First-principles data

Crystal & Symmetry & Theory & Result \\
\hline
LaZn$_3$P$_3$ & P6$_3$/mmc & r2SCAN + spin-orbit coupling & spin-splitting energy ΔE (VB) 0.00 meV; spin-splitting coefficient α$_{VB}$ 0.00 eV Å; CB spin splitting 0.00 meV; CB spin-splitting coefficient α 0.00 eV Å \\
TlSnCl$_3$ & Cmcm & r2SCAN + spin-orbit coupling & spin-splitting energy ΔE (VB) 0.00 meV; spin-splitting coefficient α$_{VB}$ 0.00 eV Å; CB spin splitting 0.00 meV; CB spin-splitting coefficient α 0.00 eV Å \\
C6H4Ag2N2O5 & P21/c & r2SCAN + spin-orbit coupling & spin-splitting energy ΔE (VB) 0.00 meV; spin-splitting coefficient α$_{VB}$ 0.00 eV Å; CB spin splitting 0.00 meV; CB spin-splitting coefficient α 0.00 eV Å \\
Na$_2$Y$_3$(TeO$_3$)$_4$Cl$_3$ & C2/c & r2SCAN + spin-orbit coupling & spin-splitting energy ΔE (VB) 0.00 meV; spin-splitting coefficient α$_{VB}$ 0.00 eV Å; CB spin splitting 0.00 meV; CB spin-splitting coefficient α 0.00 eV Å \\
C$_{16}$H$_{26}$Co$_2$O$_4$P$_2$ & P$\bar{1}$ & r2SCAN + spin-orbit coupling & spin-splitting energy ΔE (VB) 0.00 meV; spin-splitting coefficient α$_{VB}$ 0.00 eV Å; CB spin splitting 0.00 meV; CB spin-splitting coefficient α 0.00 eV Å \\
C12H20O2 & P21 & r2SCAN + spin-orbit coupling & spin-splitting energy ΔE (VB) 0.00 meV; CB spin splitting 0.00 meV \\
NaScTe$_2$ & R$\bar{3}$m & r2SCAN + spin-orbit coupling & spin-splitting energy ΔE (VB) 0.00 meV; spin-splitting coefficient α$_{VB}$ 0.00 eV Å; CB spin splitting 0.00 meV; CB spin-splitting coefficient α 0.00 eV Å \\
KNaBeH$_4$ & P6$_3$ & r2SCAN + spin-orbit coupling & spin-splitting energy ΔE (VB) 0.00 meV; CB spin splitting 0.00 meV \\
Hf$_2$ON$_2$ & P2$_1$/c & r2SCAN + spin-orbit coupling & spin-splitting energy ΔE (VB) 0.00 meV; spin-splitting coefficient α$_{VB}$ 0.00 eV Å; CB spin splitting 0.00 meV; CB spin-splitting coefficient α 0.00 eV Å \\
C$_6$H$_{16}$I$_2$N$_2$Pd & C2/c & r2SCAN + spin-orbit coupling & spin-splitting energy ΔE (VB) 0.00 meV; spin-splitting coefficient α$_{VB}$ 0.00 eV Å; CB spin splitting 0.00 meV; CB spin-splitting coefficient α 0.00 eV Å \\
TaF$_5$ & Pnma & r2SCAN + spin-orbit coupling & spin-splitting energy ΔE (VB) 0.00 meV; spin-splitting coefficient α$_{VB}$ 0.00 eV Å; CB spin splitting 0.00 meV; CB spin-splitting coefficient α 0.00 eV Å \\
TlHg$_2$InCl$_4$ & P1 & r2SCAN + spin-orbit coupling & spin-splitting energy ΔE (VB) 0.00 meV; spin-splitting coefficient α$_{VB}$ 0.11 eV Å; CB spin splitting 78 meV; CB spin-splitting coefficient α 0.43 eV Å \\